First-principles data

crystal	symmetry	case	method	remark	surface energy [J/m²]
tetragonal intermetallic BaPtHg (001) surface	P4/nmm	-	DFT-r2SCAN	-	0.42
trigonal KLaCu₂Sb₂ (potassium lanthanum copper antimonide)	P-3m1	(0001) slab	DFT-r2SCAN	-	0.42
tetragonal Lu₂HfO₄I₂ (001) surface	I4/mmm	-	r2SCAN+D4	-	0.10
monoclinic MoS₃Cl (001) surface	C2	-	r2SCAN+D4	-	0.12
CaZnSi	P-6m2	(0001) surface	DFT-r2SCAN	-	1.05
orthorhombic intermetallic YRh (010) surface	Cmcm	-	DFT-PBE	-	0.97
alpha-sodium aluminate (10-14) surface	-	-	DFT-r2SCAN	-	0.86
tetragonal Rh₂AlH₂ (rhodium aluminum hydride)	I4/mmm	(001) slab	DFT-PBE	-	1.22
trigonal NaCoS₂ (sodium cobalt sulfide)	P-3m1	(10-10) slab, spin polarisation off	r2SCAN+rVV10	-	0.87
orthorhombic cesium nitrite (CsNO₂)	Imm2	(110) slab	r2SCAN+rVV10	-	0.08
BaMg2Ge2	I4/mmm	(114) surface	DFT-r2SCAN	-	0.76
monoclinic NiFe₂As₂Te₄ (100) surface	P2₁/c	-	r2SCAN+rVV10	-	0.53
ThAuSi	P-6m2	(10-12) surface	r2SCAN+rVV10	-	1.83
Mg3Ni7B2	R-3m	(0001) surface, no spin	DFT-r2SCAN	-	1.90
tetragonal CaPt₂Ge₂ (calcium platinum germanide)	I4/mmm	(001) slab	r2SCAN+rVV10	-	1.19
tetragonal intermetallic CsPd₂PbSn (001) surface	I4mm	different surface termination	DFT-PBE	perhaps lowered by a distortion	0.27
orthorhombic LiZnTa₄O₁₂ (lithium zinc tantalum oxide)	Cmmm	(100) slab	DFT-r2SCAN	-	0.64
orthorhombic YReB₂ (yttrium rhenium boride)	Pnma	(011) slab	r2SCAN+rVV10	-	2.61
tetragonal ThGeTe (001) surface	P4/nmm	-	DFT-r2SCAN	-	0.23
MgInF3	Pm-3m	(100) surface	r2SCAN+rVV10	-	0.50
rhombohedral ZnAl₂Ir₂O₇ (zinc aluminum iridium oxide)	R3m	(11-20) slab	DFT-r2SCAN	-	2.08
hexagonal intermetallic Ba₃NiRh (0001) surface	P-6m2	-	r2SCAN+rVV10	-	0.36
tetragonal SrLaNi₂N₂ (strontium lanthanum nickel nitride)	P-4m2	(001) slab	DFT-r2SCAN	-	1.14
KW4P5	P63/mmc	(0001) surface, another cut	DFT-PBE	-	1.21